Computed values

tetragonal SrLa$_2$ZnO$_5$ in P42$_1$2 by r²SCAN -> E$_f$ -3.03 eV per atom
triclinic WSe$_5$ in P1 by r2SCAN+rVV10 -> E$_f$ -0.27 eV per atom
tetragonal Mn$_{13}$Si$_{11}$N$_{24}$ in P$\bar{4}$ by r²SCAN -> E$_f$ -0.99 eV per atom
hexagonal Mg$_2$ZrO$_3$ in P6$_3$/mmc by r²SCAN -> E$_f$ -2.69 eV per atom